DFT results

formula; space group; functional; result; experimental value
AuNi3YB; P6/mmm, No. 191; r2SCAN; bulk modulus B 163 GPa; -
SbF3 (antimony trifluoride); Imm2, No. 44; r²SCAN+rVV10; ΔH_f -2.5 eV atom⁻¹; SbF3 (orthorhombic, Ama2): formation enthalpy = -915.5 kJ/mol (298 K)
Ag4CaAs2; R-3m, No. 166; r2SCAN; "interband part of Im ε(ω) at a photon energy of 0.5 eV 8.8; interband part of Im ε(ω) at a photon energy of 0.75 eV 8.1; interband part of Im ε(ω) at a photon energy of 1 eV 5.6; interband part of Im ε(ω) at a photon energy of 1.25 eV 5.6; interband part of Im ε(ω) at a photon energy of 1.5 eV 7.5; interband part of Im ε(ω) at a photon energy of 2 eV 21"; -
La2GeTe; R3m, No. 160; r²SCAN+rVV10; average electron effective mass 0.21 mₑ; -
CoAgFr2F6; Immm, No. 71; r²SCAN+U; "minimum Co–F interatomic distance 1.92 Å; minimum Ag–F interatomic distance 2.39 Å; minimum Fr–F interatomic distance 3.14 Å"; -
CaZnS2O8; P-3, No. 147; r2SCAN; volume per atom 12 Å^3/atom; -
AgFr2F8; I4/mmm, No. 139; r²SCAN shifted to the HSE06 gap; "theoretical onset–gap separation (E_onset − E_gap) 0.09 eV; photon energy hν at the 10 per micron onset of direct absorption 2.48 eV; 589 nm absorption coefficient due to k-conserving transitions 0.00 per μm; ideal solar cell efficiency η (thickness L = 0.5 μm, direct absorption) 6.0 %"; -
BiLa2S; R-3m, No. 166; r²SCAN+rVV10; "reflectance dip wavelength 720 nm; R_min at the reflectivity dip 27 %"; -
Zr2NdLaO7; Imma, No. 74; r2SCAN; "minimum Zr–O interatomic distance 2.10 Å; minimum Nd–O interatomic distance 2.32 Å; minimum La–O interatomic distance 2.34 Å"; -
In2Rh4SrGe4; I-42m, No. 121; r2SCAN; volume per atom 19 Å^3/atom; -
Sn4Zr3Y2; P2_1/c, No. 14; r2SCAN; DOS at the Fermi level 0.65 per eV per atom; -
InCuRuSc; Pmmm, No. 47; r2SCAN; "reflectance dip wavelength 450 nm; R_min at the reflectivity dip 45 %"; -
MgFeVMo3O14; P21; r²SCAN+U; "average Bader volume per Mg atom 4.6 Å3; average Bader volume per Fe atom 7.6 Å3; average Bader volume per V atom 7.8 Å3; average Bader volume per Mo atom 10.9 Å3; average Bader volume per O atom 17.1 Å3"; -
CuTi2O10P2; P2_1/c, No. 14; r2SCAN; "stiffness coefficient c11 136 GPa; stiffness coefficient c12 105 GPa; stiffness coefficient c13 83.6 GPa; stiffness coefficient c22 165 GPa; stiffness coefficient c23 92.3 GPa; stiffness coefficient c33 190 GPa"; -
InYSeS; P-6m2, No. 187; r²SCAN+rVV10; "EFG V_zz (Y) 0.90 ×10²¹ V/m²; quadrupole asymmetry parameter for yttrium 0.00; EFG V_zz (Se) 4.03 ×10²¹ V/m²; quadrupole asymmetry parameter for selenium 0.00; EFG V_zz (S) 0.87 ×10²¹ V/m²; quadrupole asymmetry parameter for sulfur 0.00"; -
Hf3In2Cu2Se8; C2/m, No. 12; r²SCAN shifted to the HSE06 gap; "RI (long-wavelength limit) 3.18; electronic dielectric constant 10.1; refractive index at a wavelength of 589 nm 3.67; long-wavelength refractive-index anisotropy 0.216; Δn(589 nm) 0.485; photon energy hν at the 1 per micron onset of direct absorption 1.43 eV"; -